near-interfacial V_Si center in a SiO2-on-Si(111) stack, 7.8 Å into the Si from interface 2, at a site bonded to 4 Si | HISS (remark: one site in one model; a nearby site is lower; a lower state of another sort isn't counted; the same calculation in HSE06 missed its lab check) | energy of the +1/0 charge transition level above the valence-band maximum of silicon: 0.27 eV | energy of the 0/-1 charge transition level above the valence-band maximum of silicon: 0.98 eV | energy of the -1/-2 charge transition level above the valence-band maximum of silicon: 1.34 eV
near-interfacial V_Si center in a HfO2-on-Si(001) stack, 3.1 Å into the Si from interface 1, the upper (001) face of Si against HfO2 | HSE06 hybrid DFT (remark: one site in one model; includes a wider rearrangement of the stack; the carrier is trapped on other atoms nearby; its rebonding leaves an atom further out short of a bond; this method missed its lab check) | energy of the +2/+1 charge transition level above the valence-band maximum of silicon: 0.71 eV
oxygen vacancy near the HfSiO4/Si(001) interface, 7.4 Å into the amorphous HfSiO4 from interface 2, the lower (001) face of Si against HfSiO4, at a site bonded to 1 Hf + 1 Si | HSE06 hybrid DFT (remark: one site in one model; a metastable level; this method missed its lab check) | energy of the +1/0 charge transition level above the valence-band maximum of silicon: 0.04 eV | distance of the (+1/0) trap level below EC of Si: 1.08 eV | E(+1/0) − EV, with EV of amorphous HfSiO4: 3.19 eV | (+1/0) charge transition level below the CBM of amorphous HfSiO4: 2.71 eV
near-interfacial V_Si center in a Si3N4-on-Si(001) stack, 9.3 Å into the Si from interface 1, at a site bonded to 4 Si | r2SCAN meta-GGA (remark: one site in one model; one charge is only metastable; the same calculation in HSE06 missed its lab check) | energy of the +2/+1 charge transition level above the valence-band maximum of silicon: -0.24 eV
O vacancy near the interface of Hf0.5Zr0.5O2/SiO2 on Si(001), 1.1 Å into the amorphous Hf0.5Zr0.5O2 from interface 2, the first interface of SiO2 with Hf0.5Zr0.5O2, at a site bonded to 1 Hf + 2 Zr | HISS (remark: one site in one model; not converged with the cell's size; a lower structure may be missing; the same calculation in HSE06 missed its lab check) | energy of the +2/0 charge transition level above the valence-band maximum of silicon: 1.09 eV